r2SCAN predicts that HgFe(SCN)4 [I-4] (remark: without LO-TO splitting) has a maximum zone-center phonon frequency (no LO-TO splitting) of 2163 cm^-1.

r2SCAN predicts that Ru2Si [Pnma] (remark: without LO-TO splitting) has a maximum zone-center phonon frequency (no LO-TO splitting) of 390 cm^-1.

r2SCAN predicts that La2GaSbO7 [Imma] (remark: without LO-TO splitting) has a maximum zone-center phonon frequency (no LO-TO splitting) of 709 cm^-1.

r2SCAN predicts that Mg2TiSiN4 [Pmn2_1] (remark: without LO-TO splitting) has a maximum zone-center phonon frequency (no LO-TO splitting) of 856 cm^-1.